DFT results

Calculations on the gas-phase dissociative ionization e⁻ + ICl → I⁺ + Cl + 2 e⁻ with PBE0-D3(BJ)//ωB97X-D3(BJ) (remark: not checked against measurements) yield a thermochemical onset at 0 K of 12.49 eV.
Calculations on gas-phase S⁺ formation via e⁻ + CoS → Co + S⁺ + 2e⁻ with ωB97M-V//ωB97X-D3(BJ) (remark: not checked against measurements; the double hybrid and the other functionals disagree) yield a thermochemical onset at 0 K of 14.02 eV.
Calculations on the dissociation of an isolated IF3 molecule into IF2 and F⁻ upon capture of a free electron with PBE0-D3(BJ)//ωB97X-D3(BJ) (remark: not checked against measurements) yield a thermochemical onset at 0 K of -0.35 eV.
With r²SCAN-D4//ωB97X-D3(BJ), we obtain for the gas-phase ion-pair formation e⁻ + ReO3(OH) → ReO3⁺ + OH⁻ + e⁻ (remark: not checked against measurements) a thermochemical onset at 0 K of 13.57 eV.
With B2GP-PLYP-D3(BJ)//ωB97X-D3(BJ), we obtain for the gas-phase ion-pair formation e⁻ + MoCl5(OH) → MoCl4(OH)⁺ + Cl⁻ + e⁻ (remark: not checked against measurements) a thermochemical onset at 0 K of 6.75 eV.
Calculations on Fe(CO)2⁻ formation by electron attachment to gas-phase FeCl(CO)2 with loss of a neutral chlorine atom with B2GP-PLYP-D3(BJ)//ωB97X-D3(BJ) (remark: not checked against measurements; a ground state's spin is unsure; spin-contaminated) yield a thermochemical onset at 0 K of 3.29 eV.
Calculations on the dissociation of an isolated NbOF molecule into NbO and F⁻ upon capture of a free electron with PBE0-D3(BJ)//ωB97X-D3(BJ) (remark: not checked against measurements) yield a thermochemical onset at 0 K of 2.41 eV.
Calculations on the gas-phase dissociative electron attachment e⁻ + GeCl3(OEt) → GeCl3⁻ + OEt with PBE0-D3(BJ)//ωB97X-D3(BJ) (remark: not checked against measurements; a structure keeps a stray imaginary mode) yield a thermochemical onset at 0 K of -0.34 eV.